First-principles data

## triclinic Cd4Hf3SnO12 (P-1), -1.5% [001] uniaxial strain
r²SCAN results
longest O–X distance (X = first-shell neighbor): 2.421 angstrom
mean lateral strain ε_lat: 0.386 %

## orthorhombic Rb2PdPtO4 (Amm2)
r²SCAN results
longest O–X distance (X = first-shell neighbor): 1.971 angstrom

## monoclinic POF (P2_1), +3.6% [001] uniaxial strain
HSE06+D3 results
longest O–X distance (X = first-shell neighbor): 1.644 angstrom

## TiO2(B), -1% [100] uniaxial strain
r²SCAN results
longest O–X distance (X = first-shell neighbor): 2.130 angstrom
mean lateral strain ε_lat: 0.318 %

## Al2Ti2O7 (C2/c), at 3 GPa
r²SCAN results
longest O–X distance (X = first-shell neighbor): 1.974 angstrom
relative change in volume ΔV/V0: -2.698 %

## orthorhombic LaLuO3 (Pnma), (100)-plane biaxial strain: -3.6%
r²SCAN results
longest O–X distance (X = first-shell neighbor): 2.506 angstrom
relative change in the (100) interplanar spacing: 3.258 %

## monoclinic MnO (Cm), under 2 GPa pressure
r²SCAN results
longest O–X distance (X = first-shell neighbor): 2.025 angstrom
relative change in volume ΔV/V0: -1.662 %

## M-type LuTaO4 (C2/c), +0.5% biaxial strain in the (001) plane
HSE06 results
longest O–X distance (X = first-shell neighbor): 1.940 angstrom
relative change in the (001) interplanar spacing: -0.414 %